ωB97M-V/SMD//B3LYP-D4 run on Ge–Ge bond-breaking reaction between HF₂⁻ and GeH(SiH₃)₂-GeH₃, a cluster model for SiGe, in water, 3 further explicit waters, etchant at 1 mol/L, direct path with no adduct (remark: this method missed its lab check; ωB97M-V's barriers for Ge and SiGe are far above those from measured etch rates) finished: maximum Gibbs energy rise from the reactants or any minimum to a later transition state at 25 °C = 161.5 kJ/mol, log₁₀(k_TST/s⁻¹) per bond (25 °C, [etchant] = 1 M) = -15.5, log10 k_Eyring (second order, per bond, k in L mol⁻¹ s⁻¹, dilute limit, 25 °C) = -15.5